First-principles data

Cl2IMoN (P-1) was studied in an optimally tuned hybrid (PBE-based), where its tuned short-range exact-exchange mixing parameter equals 33.2 % and its WF spread Ω for the orbital used to tune the hybrid equals 2.37 Å².
the calcium iridium platinum silicide Ca2Ir2PtSi (C2/m) was studied in DFT-r2SCAN, where its enthalpy of formation equals -0.83 eV/atom.
the barium copper rhenium oxide Ba2CuReO6 (Fm-3m) was studied in PET-OMat, harmonic (on a structure that the potential relaxed and DFT didn't), where its MLIP-predicted lowest ω_opt(Γ) (< 0 if imaginary) equals -44 cm-1, its highest Γ-point phonon frequency without LO-TO splitting (machine-learning potential) equals 731 cm-1, its lowest vibrational wavenumber among modes that double the unit cell (machine-learned force field, negative when imaginary) equals -32 cm-1, its most negative phonon frequency (MLIP, 0 if no imaginary modes) equals -44 cm-1 and its MLIP maximum phonon frequency equals 731 cm-1.
Cu3MnS2Te2 (Cmm2) was studied in DFT-r2SCAN, where its net spin moment equals 0.26 μB per atom.